DFT results

α-cristobalite SiO2(101) with 4.9 single silanols per nm², band of the antisymmetric Si-O stretch of O bonded to two Si (one mode per cell) at the reacting site after the step O-SiMe3* + SiH2Cl2 → O-SiH2Cl* + SiMe3Cl (earlier: SiMe3(NMe2) binds at O-H and loses NMe2 as HNMe2), 1.6 nm² cell; r2SCAN+rVV10 (remark: the product may have lower forms); mean length of the stretching bonds 1.613 Å; Cartesian force constant between the bond's two atoms (along the bond) 27.6 eV/Å²